Q: What does HSE06 hybrid DFT give for AuIn4Sb(11-20) [R-3m] (t_film = 6.9 Å)?
A: The work function is 4.00 eV.

Task: estimate the GGA-PBEsol result for MgYSc(100) [P4/nmm] (t_film = 5.0 Å).
Answer: work function 3.17 eV